[harmonic transition-state theory on r2SCAN+rVV10//rev-vdW-DF2] AlFI* dissociation to AlI* + F* on the CoAl(110) surface exposing both Al and Co (remark: the same calculation in rev-vdW-DF2 missed its lab check on barriers; the slab's lower magnetic state isn't used): log10 of the reverse rate constant in s⁻¹ at 300 °C, per site at unit coverages = 11.1
[binary-encounter-Bethe (BEB) theory on Hartree-Fock orbitals with an ωB97M-V threshold] gaseous Si(NMe2)(OMe)2, name: (dimethylamido)dimethoxosilicon (remark: not checked against measurements): total electron-impact ionization cross section Q_ion(50 eV) = 17.2 Å², total electron-impact ionization cross section Q_ion(70 eV) = 18.6 Å², total electron-impact ionization cross section Q_ion(100 eV) = 18.4 Å², total electron-impact ionization cross section Q_ion(200 eV) = 15.0 Å², total electron-impact ionization cross section Q_ion(500 eV) = 8.92 Å², total electron-impact ionization cross section Q_ion(1000 eV) = 5.44 Å²
[r2SCAN+rVV10//rev-vdW-DF2] decomposition of adsorbed SiH₂Cl₂ to adsorbed SiHCl₂ and adsorbed H on silicon-terminated TiSi(210) (indexed with b < c < a) (remark: not checked against measurements): ΔE_rxn (species adsorbed separately) = -0.15 eV
[HSE06 on r2SCAN geometries] a-InGaZnO (In:Ga:Zn = 3:1:2), In atom (bonded to 5 O; to 6 O without the defect; 2.35 Å from the defect) at an O vacancy (charge +2; the missing O was bonded to 3 In and 1 Zn; nearest metals In at 2.4 Å, In at 2.4 Å, In at 2.4 Å, Zn at 2.9 Å and In at 3.2 Å) (remark: such values missed their lab check, which had only other elements; a learned potential made the glass): ¹¹⁵In nuclear quadrupole coupling constant (C_Q) = -268 MHz
[DFT-HSE06] alpha-aluminum(III) oxide (R3̄c, #167), O–O defect pair (Oᵢ–Oᵢ), charge +2, spin 1, about C1 symmetry, nucleus: Al with 6 O at 1.83 to 2.00 Å, 1.86 Å from the atom with the most spin (remark: the isotropic part lacks core polarization): ²⁷Al principal hyperfine constant Aii (smallest in magnitude) = -8.42 MHz, intermediate-magnitude principal value of the ²⁷Al hyperfine tensor = -10.2 MHz, largest-magnitude principal value of the ²⁷Al hyperfine tensor = -10.6 MHz
[rev-vdW-DF2] MoO(HCl)(NH)Cl_ads → MoO(NH)Cl_ads + HCl_ads on Mo₂N(001) (β phase, Mo/N surface termination) (remark: this method puts whole depositions too far uphill): ΔE_rxn (species adsorbed separately) = -0.01 eV
[RPBE//rev-vdW-DF2] the reaction Ru(chd)(CO)* → Ru(chd)* + CO* on Ru(0001), chd: 1,3-cyclohexadiene (remark: the top lies below the separated reactants or products): Ea from the adsorbed reactant = -0.20 eV
[DFT-r2SCAN] Nb (columbium) (Im3̄m, #229), in tension along [110], other stresses relaxed: transverse strain along [001] at 1% tensile strain = 0.0 %, transverse strain along [001] at 1.75% tensile strain = 0.0 %, transverse strain along [001] at 2.5% tensile strain = 0.1 %
[transition-state theory on rev-vdW-DF2//r2SCAN+rVV10] bare (110) face of molybdenum, TaCl5 adsorbed on a full inhibitor layer of aniline (bound by aniline → C6H6N* + ½ H2; 2.6 per nm²), less one molecule per cell,, 1.54 nm² cell, gas at 10 Pa (remark: not checked against measurements; with estimated vibrations): log10(θ) at adsorption-desorption equilibrium for the intact molecule, 400 °C, reactions ignored = 0.0
[DFT-HSE06] BN (boron nitride) (F4̄3m, #216), N vacancy, in its lowest form at each charge (remark: not checked against measurements): thermodynamic transition level ε(0/-1) relative to the valence band maximum at a hydrostatic volumetric strain of -1.5% = 4.682 eV, thermodynamic transition level ε(0/-1) relative to the valence band maximum at a hydrostatic volumetric strain of +1.5% = 4.669 eV, (0/-1) transition level above the valence band maximum under -2% biaxial (001) in-plane strain, for the lowest-energy orientation = 4.264 eV, defect level E(0/-1) − Ev in the most stable orientation, uniaxially stressed along [110] to -1% strain = 4.551 eV, defect level E(0/-1) − Ev in the most stable orientation, uniaxially stressed along [110] to +1% strain = 4.589 eV
[DFT-HSE06] GaAl7N8 (Cm), Co on Al's site, an ordered alloy, on the 2a site with 4 N neighbours at a mean 1.90 Å (remark: this method missed its lab check on levels): luminescence band width at room temperature for capture of an electron by the defect with charge 0 = 0.58 eV
[rev-vdW-DF2//r2SCAN+rVV10] (0001)-oriented 4H-SiC whose topmost Si atoms each carry one chemisorbed H, butanethiol adsorbed, 0.98 nm² cell (remark: not checked against measurements; on the hexagonally stacked one of this polytype's two terraces): ΔE_ads for the molecularly adsorbed state (negative = stable) = -0.37 eV
[LAK on r2SCAN geometries] a-InGaZnO (In:Ga:Zn = 2:1:1), Zn atom (bonded to 4 O; 2.84 Å from the defect) at interstitial H (charge -1; as a hydroxyl; nearest metals In at 2.5 Å, In at 2.7 Å, Zn at 2.8 Å, Zn at 2.8 Å and In at 2.9 Å) (remark: such values missed their lab check; a learned potential made the glass; the structure isn't a minimum in HSE06; metals trap two of the electrons, and in HSE06 such forms are almost never as stable as charge +1; includes a lasting rearrangement of the glass): ⁶⁷Zn quadrupolar coupling constant C_Q = 32.1 MHz
[HISS] wurtzite GaN (P63mc), interstitial W, net spin 1 μB at charge +3 and 2 μB at charge +2, in a metastable form at charge +3 (remark: such values missed their lab check): luminescence band width at 0 K for capture of an electron by the defect with charge +3 = 0.44 eV
[HSE06-D3(BJ)//r2SCAN+rVV10] (101) surface of α-cristobalite SiO₂ with a single-silanol density of 4.9 nm⁻², etch step (*O)3SiH + HCl(g) → (*O)2SiHCl + *OH (HCl breaking the Si-O back bond), 1.63 nm² cell (remark: r2SCAN+rVV10 missed its lab check on barriers): barrier height ΔE‡ above the adsorbed pre-reaction complex = 1.49 eV, ETS (relative to separated reactants) = 1.00 eV, reverse activation barrier = 0.39 eV
[DFT-r2SCAN] amorphous InGaZnO4 (cooled at 3 K/ps), In atom (bonded to 6 O; to 5 O without the defect; 2.60 Å from the defect) at an O vacancy holding two H (charge +2; as one H on metal and a hydroxyl; the missing O was bonded to 2 In and 1 Ga; nearest metals Ga at 1.9 Å, In at 2.0 Å, In at 2.3 Å, Ga at 3.3 Å and Zn at 3.6 Å) (remark: such values missed their lab check, which had only other elements; a learned potential made the glass): ¹¹⁵In nuclear quadrupole coupling constant (C_Q) = 117 MHz, electric field gradient asymmetry parameter = 0.85
[DFT-PBEsol] polar orthorhombic (Pca21) Hf0.5Zr0.5O2 with C on 6.25% of the cation sites, stress-free, one quasi-random Hf15Zr15C2O64 cell, single domain, axis 1 the long one and 3 along the polarization as counted from fluorite (remark: not checked against measurements): elastic tensor component C44 = 73 GPa, elastic tensor component C55 = 74 GPa, elastic tensor component C66 = 103 GPa
[CCSD(T)//ωB97X-D3(BJ)] ionizing collision of an electron with a free InH₂(NH₂) molecule producing InH(NH₂) + H⁺ + 2e (remark: not checked against measurements): 0 K thermochemical limit for the reaction = 16.67 eV
[RPBE-D3//r2SCAN+rVV10] N₂O adsorption on NH₂- and H-covered Si(100)-2×1, one NH₂ and one H per dimer, all NH₂ on the same side of the row, coverage 0.85 per nm², intact (remark: not checked against measurements; at best metastable, as a reacted form is lower in r2SCAN+rVV10): binding energy to the surface (negative if bound) = -0.20 eV
[DFT-r2SCAN] layered hexagonal GaN co-doped with 8.33 cat% Sr and 8.33 cat% Ti, held flat, stress-free, one quasi-random Ga40Sr4Ti4N48 cell (remark: not checked against measurements): a = 3.401 Å, unit-cell edge c = 4.722 Å
[ωB97M-V/SMD//B3LYP-D4] acidic Si–O hydrolysis (cluster: SiF₃-OSi(OH)₃, model for: SiO₂, etchant: aq. H₃O⁺), 3 further explicit waters, etchant at 1 mol/L, associative path (remark: this method missed its lab check; probably too high, as the hydronium must stay beside the bond): Gibbs free energy of the reactant complex relative to the separated reactants at 25 °C = 34.2 kJ/mol, ΔG_TS1 relative to the sum of the isolated reactants (Si–O bond making, T = 25 °C) = 53.2 kJ/mol, Gibbs free energy at 25 °C of adduct intermediate Int1 referenced to the infinitely separated reactants = 43.6 kJ/mol, TS2 free energy vs. free reactants (2 H transfers, 25 °C) = 58.2 kJ/mol, free energy of intermediate 2 (an adduct) with respect to the isolated reactants at 25 °C = 56.0 kJ/mol, TS3 free energy referenced to the free reactants (H transfer, 25 °C) = 67.8 kJ/mol
[r2SCAN+rVV10] As₂Se₃ in the amorphous state, reaction As-As + H2O → As-OH + H-As of one molecule with one As-As bond, at one 2.57 Å bond picked for a low transition state and for a low product, with the attacked As bonded to 2 Se and 1 As, and the leaving As to 2 Se and 1 As at angles of 97° and 98° to the bond, with the molecule beside it, before it reacts (remark: a learned potential made the glass): internuclear distance r(As–As), attacked atom to leaving atom = 2.56 Å, distance from the molecule-derived O to the attacked As site = 5.18 Å, d(O_molecule–H_transferred) = 0.97 Å, separation between the departing arsenic and the hydrogen being transferred = 5.87 Å
[ωB97X-D3(BJ)] transition state of the gas-phase silylation Rh(C2H4)2Cp + SiH4 → Rh(C2H4)2(SiH3) + CpH, singlet path, step 2 of 2: imaginary frequency ν‡ (absolute value) = 1285 cm^-1, Rh···H separation in the additional bonding contact between the reactants = 1.79 Å, Rh-H MBO (additional reactant–reactant bond) = 0.30, C···H separation in the additional bonding contact between the reactants = 1.61 Å, C-H MBO (additional reactant–reactant bond) = 0.28, net charge of the first reactant fragment from Hirshfeld population analysis = 0.01 e
[scalar-relativistic ωB97M-V] Te–Te pair (neutral atoms, isolated), lowest electronic state found, relative to the separate atoms (remark: not checked against measurements): pair interaction energy at an interatomic distance of 2.4 Å = -2.489 eV